Simulation summary

Within RPBE at r²SCAN's lattice, the chlorine–scandium complex (Cl$_{\mathrm{C}}$–Sc$_{\mathrm{Si}}$) in 4H-SiC (4H polytype, charge -2, C1 symmetry) is found to have a bond length Cl-Si (the shortest at the defect) of 2.174 Å.
Within r²SCAN+rVV10, a Cl atom (in Cl2Si; bonded to Si; one of 2 alike) of reacted SiCl4 (split into Cl2Si (on O) and 2 × Cl (on Ga)) on bare β-Ga$_2$O$_3$ (010) surface (coverage 0.73 per nm²) (remark: the surface is metastable, as it has a lower form; other products may be lower) is found to have a bond length Cl-Si of 2.03 Å and a height above the adsorbate-free surface's top heavy atom of 3.0 Å.
A Cl atom (bonded to Si, and to Al of the surface; one of 2 alike) of intact adsorbed SiHCl3 on bare Al(111) (coverage 0.91 per nm²) was studied in r²SCAN+rVV10 (remark: partly dissociated, with a bond stretched by over 18%; at best metastable, as a reacted form is lower), where its bond length Cl-Si equals 2.50 Å, its bond length Cl-Al (to the surface) equals 2.31 Å and its height above the adsorbate-free surface's top heavy atom equals 2.5 Å.
A Cl atom (bonded to Si of the surface) of reacted SOCl2 (split into ClOS (on Si) and Cl (on Si)) on Si(111):H with a single H on every topmost Si atom (coverage 0.87 per nm²) was studied in r²SCAN+rVV10 (remark: other products may be lower), where its bond length Cl-Si (to the surface) equals 2.10 Å and its height above the adsorbate-free surface's top heavy atom equals 2.0 Å.
A Cl atom (in Cl2HSi; bonded to Si) of reacted SiHCl3 (split into Cl2HSi (on Cu and O) and Cl (on Cu)) on pristine Cu$_2$O(111) (coverage 0.81 per nm²) was studied in r²SCAN+rVV10 (remark: another termination may be more stable; the surface is metastable, as it has a lower form; includes a rearrangement of the slab; other products may be lower), where its bond length Cl-Si equals 2.02 Å and its height above the adsorbate-free surface's top heavy atom equals 2.9 Å.
A surface Cl atom (bonded to Si; 1.2 Å below the adsorbate-free surface's top heavy atom) beside intact adsorbed pyridine on Si$_{0.5}$Ge$_{0.5}$(100)-(2×1):Cl with one Cl per dimer atom (coverage 0.82 per nm²) was studied in r²SCAN+rVV10 (remark: one random arrangement of the alloy; a bond of the surface opens), where its bond length Cl-Si equals 2.28 Å.